First-principles data

With PBEsol on HSE06 geometries, we obtain for a copper atom occupying a titanium lattice site (Cu_Ti) in anatase (titanium(IV) oxide) (charge -1, spin 1, about D2d symmetry, nucleus: Ti with 6 O at 1.90 to 2.01 Å, 3.01 Å from the atom with the most spin, mean of 4 alike) (remark: hardly checked against measurements for such a metal) an isotropic part of the ⁴⁷Ti hyperfine tensor of 0.66 MHz and a dipolar hyperfine constant T for ⁴⁷Ti (A∥ = a_iso + 2T) of 0.21 MHz.